Simulation summary

rev-vdW-DF2 gives WI$_4$Br$_2$ (C2/m, No. 12) a formation energy of -0.20 eV per atom.
r²SCAN predicts that ThCoSn (P$\bar{6}$2m, No. 189) has a formation energy of -0.43 eV per atom.
r²SCAN+rVV10 gives KScTe2 (R3m) a net magnetic moment μ of 0.00 μB per atom.
r²SCAN gives orthorhombic ThRe2SiC (Cmcm) a net magnetic moment μ of 0.00 μB per atom.
r²SCAN+rVV10 gives YInSe (P4/nmm, No. 129) a formation energy of -1.31 eV per atom.
r²SCAN predicts that LiCaOsH$_6$ (I$\bar{4}$m2, No. 119) has a theoretical density of 4.51 g/cc, an energy above the lowest-energy combination of other phases of 171 meV per atom and an E$_{coh}$ of 3.21 eV per atom.
r²SCAN gives Lu$_3$GaZr$_2$F$_{20}$ (P1, No. 1) an ε$_s$ of 7.9.
r²SCAN predicts that NaScS$_2$ (I4$_1$/amd, No. 141) has a theoretical density of 2.80 g/cc, an energy above the lowest-energy combination of other phases of 86 meV per atom and an E$_{coh}$ of 4.69 eV per atom.
r²SCAN gives SrMg5Sn3 (Cmcm) a theoretical density of 3.84 g/cc, an energy above the lowest-energy combination of other phases of 52 meV per atom, an E$_{coh}$ of 2.58 eV per atom and an electronic density of states at the Fermi level N(E$_F$) of 0.08 per eV per atom.
r²SCAN predicts that Th$_2$Be$_2$I (P6$_3$/mmc, No. 194) (remark: the magnetic order is undecided) has a net magnetic moment μ of 0.19 μB per atom.
HSE06 gives CsTlBi$_2$S$_4$ (P2/m, No. 10) a theoretical energy band gap of 1.58 eV.
PBEsol, Reuss's bound at 300 K gives Er$_2$NiSn$_6$ (Cmmm, No. 65) a PBEsol Reuss bulk modulus K$_R$ at 300 K of 69.3 GPa.